[DFT-LDA] Mg10Al3In [Cm] (remark: doubtful: it includes the strain energy of another functional's geometry): mixing enthalpy with respect to C2/m Mg₅In₂ and C2/m Mg₅Al₂ = 0.419 meV/atom